Computed values

crystal	symmetry	system	method	remark	result
otherwise H-covered Si(001)-2×1	-	band of the rock of GeH3 bonded to Si (mixed with the motion of the slab's own bonds; 4 modes per cell) at the reacting site after the step Ge2H6(g) → GeH3* + GeH3* (at the two atoms of one dimer (bare Si and bare Si)), 2.4 nm² cell	r2SCAN+rVV10	the product may have lower forms	proportion of the band due to the named motion 66 %
monoclinic HfO2	No. 14	substitutional Mo on the Hf site (Mo_Hf), charge 0, spin 1, about C1 symmetry, nucleus: O with 3 Hf at 2.16 to 2.24 Å and 1 Mo at 2.19 Å, 2.19 Å from the atom with the most spin	HSE06	-	¹⁷O isotropic hyperfine coupling constant 1.53 MHz; uniaxial hyperfine constant b of the oxygen-17 nucleus (A∥ = a + 2b) 1.95 MHz; oxygen-17 quadrupole coupling constant (QCC) -1.68 MHz; asymmetry parameter η 0.43; net unpaired spin inside the atomic Voronoi polyhedron 0.021 electrons; atomic s spin population ρs (PAW sphere) -0.001 electrons
BPSG oxide with atomic ratios B/Si = 3/14 and P/Si = 2/14 (simulation cell Si28B6P4O75)	-	one triplet O2 molecule	PBE0-D3(BJ) on r2SCAN+rVV10 geometries	not checked against measurements; the glass is a bond-switching model; the search can miss sites where the gas takes an electron or reacts	ΔE_sol (free gas → lowest-energy site, negative if exothermic, median over 5 cells) -0.17 eV
the gas-phase reaction Ru(C2H5)Cp(CO)2 + cyclo[NHSiH2NHSiH2] → Ru(NHSiH2NHSiH2CH2CH3)Cp(CO)2	-	second reactant: a molecular model of a silazane ring of two Si; surface modeled: silicon nitride	ωB97M-V//ωB97X-D3(BJ)	not checked against measurements; a structure keeps a stray imaginary mode	enthalpy of reaction at 298 K -27.6 kJ/mol; ΔG of reaction at 100 °C and 1 bar 33.5 kJ/mol; ΔG of reaction at 200 °C and 1 bar 51.2 kJ/mol; ΔG of reaction at 300 °C and 1 bar 68.9 kJ/mol; ΔG of reaction at 400 °C and 1 bar 86.6 kJ/mol
one H atom captured in an O vacancy in a-InGaZnO_x (In:Ga:Zn = 3:1:2)	-	mean across sites	DD-PBE0 + transition-state theory with r2SCAN prefactors	a learned potential made the glass; not checked against measurements; in r2SCAN it would probably ionise first at some sites	lg(k/s⁻¹) for the lowest-barrier H jump from metal to metal at 100 °C in charge state +1 -8.4; lg(k/s⁻¹) for the lowest-barrier H jump from metal to metal at 250 °C in charge state +1 -2.4; lg(k/s⁻¹) for the lowest-barrier H jump from metal to metal at 400 °C in charge state +1 1.0
monoclinic ZrO2	P21/c	Mo on Zr's site, net spin 2 μB at charge 0 and 3 μB at charge -1	HISS	the host also self-traps holes; such values missed their lab check	Eem for hole capture at q = -1 (vertical, if radiative) 2.96 eV; vertical photoionization energy for hole emission from charge state 0 5.84 eV
Au cluster with 3 atoms on a free-standing MoS2 single layer containing V_S at one in 16 top S sites	-	lowest-energy isomer identified, without surface reaction	r2SCAN+rVV10	this method missed its lab check	E/atom above the bulk metal 1.03 eV; E_bind per atom, free-atom reference (positive = stable) 2.79 eV
Cu cluster with 4 atoms on Ta(110)	-	lowest-energy isomer identified, without surface reaction	RPBE	the same calculation in r2SCAN+rVV10 missed its lab check	−E_form per atom of the adsorbed cluster, relative to isolated adatoms (positive = stable) 0.05 eV; dissociation energy for loss of one atom as an isolated adatom 0.08 eV; E/atom above the bulk metal -0.27 eV; E_bind per atom, free-atom reference (positive = stable) 3.31 eV; energy required to break up into separate 2- and 2-atom clusters on the surface 0.13 eV